With scalar-relativistic r²SCAN, we obtain for a neutral Zr atom interacting with a neutral Nb atom in vacuum (lowest-lying state found, classical elastic scattering, repulsive part of the interaction, vs. relative kinetic energy) (remark: not checked against measurements) a diffusion cross section at 100 eV of 4.59 Å², a diffusion cross section at 300 eV of 3.03 Å², a diffusion cross section at 1000 eV of 1.69 Å² and a diffusion cross section at 3000 eV of 0.879 Å².

Calculations on a neutral H atom interacting with a neutral Li atom in vacuum (lowest-lying state found, classical elastic scattering, repulsive part of the interaction, vs. relative kinetic energy) with scalar-relativistic LDA (remark: not checked against measurements) yield a diffusion cross section at 100 eV of 0.213 Å² and a diffusion cross section at 300 eV of 0.0570 Å².

With scalar-relativistic CCSD(T), we obtain for a neutral F atom interacting with a neutral Bi atom in vacuum (lowest-lying state found, classical elastic scattering, repulsive part of the interaction, vs. relative kinetic energy) (remark: not checked against measurements) a diffusion cross section at 100 eV of 3.56 Å², a diffusion cross section at 300 eV of 2.18 Å², a diffusion cross section at 1000 eV of 1.11 Å² and a diffusion cross section at 3000 eV of 0.542 Å².

Calculations on a neutral Na atom interacting with a neutral Pd atom in vacuum (lowest-lying state found, classical elastic scattering, repulsive part of the interaction, vs. relative kinetic energy) with scalar-relativistic Hartree-Fock (remark: not checked against measurements) yield a diffusion cross section at 100 eV of 3.44 Å², a diffusion cross section at 300 eV of 2.02 Å², a diffusion cross section at 1000 eV of 1.00 Å² and a diffusion cross section at 3000 eV of 0.474 Å².

With scalar-relativistic LDA, we obtain for a neutral Mg atom interacting with a neutral Cs atom in vacuum (lowest-lying state found, classical elastic scattering, repulsive part of the interaction, vs. relative kinetic energy) (remark: not checked against measurements) a diffusion cross section at 100 eV of 4.29 Å², a diffusion cross section at 300 eV of 2.38 Å², a diffusion cross section at 1000 eV of 1.18 Å² and a diffusion cross section at 3000 eV of 0.554 Å².

Calculations on a neutral F atom interacting with a neutral Sc atom in vacuum (lowest-lying state found, classical elastic scattering, repulsive part of the interaction, vs. relative kinetic energy) with scalar-relativistic CCSD(T) (remark: not checked against measurements) yield a diffusion cross section at 100 eV of 2.20 Å², a diffusion cross section at 300 eV of 1.27 Å², a diffusion cross section at 1000 eV of 0.613 Å² and a diffusion cross section at 3000 eV of 0.249 Å².

With scalar-relativistic Hartree-Fock, we obtain for an isolated pair of neutral Zn and Cd atoms (lowest electronic state found, classical scattering by the repulsive part of the potential, by centre-of-mass energy) (remark: not checked against measurements) a diffusion cross section at 100 eV of 4.46 Å², a diffusion cross section at 300 eV of 2.83 Å², a diffusion cross section at 1000 eV of 1.51 Å² and a diffusion cross section at 3000 eV of 0.809 Å².

Calculations on a neutral Cu atom interacting with a neutral Sb atom in vacuum (lowest-lying state found, classical elastic scattering, repulsive part of the interaction, vs. relative kinetic energy) with scalar-relativistic LDA (remark: not checked against measurements) yield a diffusion cross section at 100 eV of 4.31 Å², a diffusion cross section at 300 eV of 2.80 Å², a diffusion cross section at 1000 eV of 1.53 Å² and a diffusion cross section at 3000 eV of 0.815 Å².

With scalar-relativistic ωB97M-V, we obtain for a neutral H atom interacting with a neutral Rh atom in vacuum (lowest-lying state found, classical elastic scattering, repulsive part of the interaction, vs. relative kinetic energy) (remark: not checked against measurements) a diffusion cross section at 100 eV of 1.03 Å², a diffusion cross section at 300 eV of 0.510 Å², a diffusion cross section at 1000 eV of 0.182 Å² and a diffusion cross section at 3000 eV of 0.0577 Å².

With scalar-relativistic ωB97M-V, we obtain for an isolated pair of neutral Si and Rb atoms (lowest electronic state found, classical scattering by the repulsive part of the potential, by centre-of-mass energy) (remark: not checked against measurements) a diffusion cross section at 100 eV of 4.00 Å², a diffusion cross section at 300 eV of 2.22 Å², a diffusion cross section at 1000 eV of 1.06 Å² and a diffusion cross section at 3000 eV of 0.490 Å².

Calculations on a neutral Rb atom interacting with a neutral Hg atom in vacuum (lowest-lying state found, classical elastic scattering, repulsive part of the interaction, vs. relative kinetic energy) with scalar-relativistic r²SCAN (remark: not checked against measurements) yield a diffusion cross section at 100 eV of 5.41 Å², a diffusion cross section at 300 eV of 3.44 Å², a diffusion cross section at 1000 eV of 1.97 Å² and a diffusion cross section at 3000 eV of 1.08 Å².

With scalar-relativistic PBE0, we obtain for a neutral Tc atom interacting with a neutral Pd atom in vacuum (lowest-lying state found, classical elastic scattering, repulsive part of the interaction, vs. relative kinetic energy) (remark: not checked against measurements) a diffusion cross section at 100 eV of 4.58 Å², a diffusion cross section at 300 eV of 3.04 Å², a diffusion cross section at 1000 eV of 1.80 Å² and a diffusion cross section at 3000 eV of 0.980 Å².